Calculated properties

DFT-r2SCAN predicts that DyNi2B2 (I4/mmm) has a ρ of 8.63 g/cc, an energy above the convex hull of competing phases of 114 meV/atom and a density of states at the Fermi level of 0.54 per eV per atom.